DFT results

Crystal, Symmetry, Case, Method, Remark, Result
TiSnSe4, Imma, "(110) surface, 10.4 Å film", PBE, -, computed band gap 0.49 eV
YSc3B8, P6/mmm, -, LDA, doubtful: it includes the strain energy of another functional's geometry, formation energy from the elements -0.81 eV per atom
orthorhombic MgCuO2, Pmn21, "(100) slab, 9.9 Å thick film", SevenNet-0 (machine-learned potential), -, surface formation energy 0.92 J/m^2
tetragonal γ-LiAlO2, -, "(001) slab, 6.3 Å thick film", PBE, -, surface formation energy 1.55 J/m^2
SnMgSTe, R3m, "neutral S-on-Te antisite, 28-atom cell, from the pure elements", r2SCAN, doubtful: it includes the strain energy of another functional's geometry, formation energy -0.69 eV
fluorite-type PtGa2, -, "(110) slab, 10.5 Å thick film", PBE, doubtful: it includes the strain energy of another functional's geometry, surface formation energy 0.92 J/m^2
orthorhombic Ti2TaAl3, Pmmm, "(110) slab, 9.2 Å thick film", MACE-MPA-0 (machine-learned potential), -, surface formation energy 1.68 J/m^2
trigonal FeCoNi, P3m1, -, SevenNet-0 (machine-learned potential), -, formation energy from the elements 0.07 eV per atom